Computed values

When an isolated neutral Cl–Ni atom pair (lowest electronic state found, classical scattering, repulsive part of the potential, vs. center-of-mass energy) is calculated with scalar-relativistic MP2 (remark: not checked against measurements), the transport cross-section σ_tr at E = 100 eV is 2.89 Å², the transport cross-section σ_tr at E = 300 eV is 1.76 Å², the transport cross-section σ_tr at E = 1000 eV is 0.947 Å² and the transport cross-section σ_tr at E = 3000 eV is 0.449 Å².
We ran scalar-relativistic LDA on an isolated pair of neutral F and As atoms (lowest electronic state found, classical scattering by the repulsive part of the potential, by centre-of-mass energy) (remark: not checked against measurements) and found that its transport cross-section σ_tr at E = 100 eV is 2.52 Å², its transport cross-section σ_tr at E = 300 eV is 1.54 Å², its transport cross-section σ_tr at E = 1000 eV is 0.729 Å² and its transport cross-section σ_tr at E = 3000 eV is 0.330 Å².
We ran scalar-relativistic Hartree-Fock on an isolated neutral Sb–Bi atom pair (lowest electronic state found, classical scattering, repulsive part of the potential, vs. center-of-mass energy) (remark: not checked against measurements) and found that its transport cross-section σ_tr at E = 100 eV is 6.20 Å², its transport cross-section σ_tr at E = 300 eV is 4.06 Å², its transport cross-section σ_tr at E = 1000 eV is 2.37 Å² and its transport cross-section σ_tr at E = 3000 eV is 1.32 Å².
We ran scalar-relativistic ωB97M-V on an isolated pair of neutral Cr and Ta atoms (lowest electronic state found, classical scattering by the repulsive part of the potential, by centre-of-mass energy) (remark: not checked against measurements) and found that its transport cross-section σ_tr at E = 100 eV is 3.79 Å², its transport cross-section σ_tr at E = 300 eV is 2.54 Å², its transport cross-section σ_tr at E = 1000 eV is 1.49 Å² and its transport cross-section σ_tr at E = 3000 eV is 0.817 Å².
We ran scalar-relativistic ωB97M-V on an isolated neutral Ti–Cs atom pair (lowest electronic state found, classical scattering, repulsive part of the potential, vs. center-of-mass energy) (remark: not checked against measurements) and found that its transport cross-section σ_tr at E = 100 eV is 4.92 Å², its transport cross-section σ_tr at E = 300 eV is 2.96 Å², its transport cross-section σ_tr at E = 1000 eV is 1.50 Å² and its transport cross-section σ_tr at E = 3000 eV is 0.765 Å².
When an isolated neutral Sr–Sn atom pair (lowest electronic state found, classical scattering, repulsive part of the potential, vs. center-of-mass energy) is calculated with scalar-relativistic r2SCAN (remark: not checked against measurements), the transport cross-section σ_tr at E = 100 eV is 5.40 Å², the transport cross-section σ_tr at E = 300 eV is 3.31 Å², the transport cross-section σ_tr at E = 1000 eV is 1.83 Å² and the transport cross-section σ_tr at E = 3000 eV is 0.966 Å².
When an isolated pair of neutral Zr and Rh atoms (lowest electronic state found, classical scattering by the repulsive part of the potential, by centre-of-mass energy) is calculated with scalar-relativistic PBE0 (remark: not checked against measurements), the transport cross-section σ_tr at E = 100 eV is 4.41 Å², the transport cross-section σ_tr at E = 300 eV is 2.98 Å², the transport cross-section σ_tr at E = 1000 eV is 1.75 Å² and the transport cross-section σ_tr at E = 3000 eV is 0.928 Å².
We ran scalar-relativistic LDA on an isolated pair of neutral Nb and Xe atoms (lowest electronic state found, classical scattering by the repulsive part of the potential, by centre-of-mass energy) (remark: not checked against measurements) and found that its transport cross-section σ_tr at E = 100 eV is 5.78 Å², its transport cross-section σ_tr at E = 300 eV is 3.59 Å², its transport cross-section σ_tr at E = 1000 eV is 1.93 Å² and its transport cross-section σ_tr at E = 3000 eV is 1.04 Å².
We ran scalar-relativistic r2SCAN on an isolated neutral I–Ta atom pair (lowest electronic state found, classical scattering, repulsive part of the potential, vs. center-of-mass energy) (remark: not checked against measurements) and found that its transport cross-section σ_tr at E = 100 eV is 5.85 Å², its transport cross-section σ_tr at E = 300 eV is 3.73 Å², its transport cross-section σ_tr at E = 1000 eV is 2.11 Å² and its transport cross-section σ_tr at E = 3000 eV is 1.19 Å².
When an isolated neutral Be–Ca atom pair (lowest electronic state found, classical scattering, repulsive part of the potential, vs. center-of-mass energy) is calculated with scalar-relativistic Hartree-Fock (remark: not checked against measurements), the transport cross-section σ_tr at E = 100 eV is 2.00 Å², the transport cross-section σ_tr at E = 300 eV is 0.938 Å², the transport cross-section σ_tr at E = 1000 eV is 0.357 Å² and the transport cross-section σ_tr at E = 3000 eV is 0.128 Å².
We ran scalar-relativistic PBE0 on an isolated neutral Ne–Zr atom pair (lowest electronic state found, classical scattering, repulsive part of the potential, vs. center-of-mass energy) (remark: not checked against measurements) and found that its transport cross-section σ_tr at E = 100 eV is 3.08 Å², its transport cross-section σ_tr at E = 300 eV is 1.77 Å², its transport cross-section σ_tr at E = 1000 eV is 0.895 Å² and its transport cross-section σ_tr at E = 3000 eV is 0.407 Å².
When an isolated neutral As–Tl atom pair (lowest electronic state found, classical scattering, repulsive part of the potential, vs. center-of-mass energy) is calculated with scalar-relativistic Hartree-Fock (remark: not checked against measurements), the transport cross-section σ_tr at E = 100 eV is 4.98 Å², the transport cross-section σ_tr at E = 300 eV is 3.24 Å², the transport cross-section σ_tr at E = 1000 eV is 1.86 Å² and the transport cross-section σ_tr at E = 3000 eV is 1.02 Å².